Q: What does r2SCAN meta-GGA give for Nb2Al [P42/mnm]?
A: The modulus of rigidity (G) is 90 GPa and the Young's modulus is 229 GPa.

Q: What does r²SCAN+U give for Tl2Ni3F8 (thallium nickel fluoride) [C2/m] (remark: the magnetic order is undecided)?
A: The magnetic moment is 0.5 Bohr magnetons per atom.

Task: estimate the phonons at Γ and the response to a field (r²SCAN+rVV10) result for MgGeSb2 [I-42d].
Answer: zero-frequency dielectric constant ε(0) given to AMSET 14.4 and effective polar phonon energy 27 meV

Q: What does r2SCAN meta-GGA give for Hf4InC2 (hafnium indium carbide) [Cmcm]?
A: The B0 is 165 GPa.